Q: What does DFT-r2SCAN give for LaEuO2S (space group P3m1)?
A: The net magnetization is 1.2 μ_B/atom.

Q: What does DFT-r2SCAN give for titanium vanadium rhodium arsenide (Ti2VRh3As3) (space group I-4m2)?
A: The formation energy from the elements is -0.8 eV/atom.

Task: estimate the DFT-r2SCAN result for lanthanum beryllium nitride (La2Be3N2) (space group Cmmm).
Answer: cell volume per atom 16 Å³/atom

Task: estimate the DFT-r2SCAN result for IrIn4I (space group P4/nbm).
Answer: formation energy from the elements -0.1 eV/atom